Simulation summary

monoclinic Au1 Cu6 In2 in C2/m, monoclinic
functional: GGA-PBEsol
density of states within about 0.4 eV of the Fermi level: 0.299 states/eV per atom
highest zone-centre vibration of the computed cell: 202.0 cm⁻¹